Calculated properties

aqueous etch step in which HF and H3O⁺ together break the Si-O bond of the Al-silicate cluster SiF3-OAl(OH)2(H2O), reactants plus 3 explicit H2O, preformed etchant complex conc. 1 M, associative mechanism
functional: r²SCAN-D4/SMD//B3LYP-D4
remark: this method missed its lab check; the change with temperature is unreliable; the metal has fewer neighbors than in many solids, so may react far more easily than its film; the metal may hold too few waters; forms with a further bridge, which can be much lower, were left out
log10 of the Eyring rate per bond in s⁻¹ (80 °C, 1 mol/L of preassociated etchant): 5.6

Sr-doped polar orthorhombic Hf0.5Zr0.5O2 (Pca2₁) with Sr on 3.12% of cation sites and charge-compensating vacancies on 1.56% of O sites, (111) epitaxial film, -3% biaxial strain, alloy modeled by one Zr16Hf15SrO63 SQS
functional: r²SCAN+rVV10
mean Bader charge of Hf: 2.71 e

hafnon (hafnium orthosilicate), complex formed by a phosphorus atom occupying a silicon lattice site and a titanium atom occupying a hafnium lattice site (P_Si–Ti_Hf), in the q = +1 charge state
functional: DFT-r2SCAN
Bader charge of Hf (one atom 4.6 Å from the defect's centre): 2.74 e
Bader charge of O (mean over 2 atoms 4.6 Å from the defect's centre): -1.48 e

monoclinic zirconium oxide (space group P21/c), complex formed by a nitrogen atom occupying an oxygen lattice site and a niobium atom occupying a zirconium lattice site (N_O–Nb_Zr), charge +1, spin 1/2, on the O site with 3 Zr at a mean 2.09 Å, about C1 symmetry, nucleus: Zr with 6 O at 2.06 to 2.25 Å and 1 N at 2.19 Å, 2.19 Å from the atom with the most spin
functional: DD-PBE0 on HSE06 geometries
remark: not checked against measurements; this charge is never the stable one
quadrupole coupling eQVzz/h of ⁹¹Zr: -25.3 MHz

amorphous In-Ga-Zn oxide (In:Ga:Zn = 4:1:1), Ga atom (bonded to 5 O; 3.75 Å from the defect) at an O vacancy (charge +2; the missing O was bonded to 4 In; nearest metals In at 2.0 Å, In at 2.6 Å, In at 2.6 Å, In at 2.7 Å and In at 3.6 Å)
functional: HSE06 on r²SCAN geometries
remark: such values missed their lab check; a learned potential made the glass; includes a lasting rearrangement of the glass
quadrupole coupling C_Q of ⁷¹Ga: 9.3 MHz

HfZrO4 (HZO) (space group Pc), complex formed by a magnesium atom occupying a hafnium lattice site and a nitrogen atom occupying an oxygen lattice site (Mg_Hf–N_O), polar orthorhombic phase, Hf and Zr in alternate (001) planes, charge +2, at a 3-fold site of O, C1 symmetry, local vibrational mode: the highest of 2
functional: RPBE at r²SCAN's lattice
remark: its lab check passed, but had no case like this
harmonic wavenumber: 1093 cm-1

zinc-blende InP (space group F-43m), Be on In's site next to S on P's site, charge 0, C3v symmetry, local vibrational mode: the 2nd highest of 6
functional: DFT-r2SCAN
remark: may lie within the host's longitudinal optical band
harmonic wavenumber: 350 cm-1
harmonic wavenumber (64-site cell, one k-point): 361 cm-1

bare rutile SnO2(110), ordered monolayer of the carboxylic acid C13H26O2 (R-COOH → RCOO* + H*, R = dodecyl, H* on a surface anion)
functional: r²SCAN+rVV10 on rev-vdW-DF2 geometries
remark: not checked against measurements; sensitive to the slab's thickness; a small difference, which magnifies errors
reaction energy per added molecule (on going from 2.33 to 3.11 per nm², negative if favourable): -2.9 eV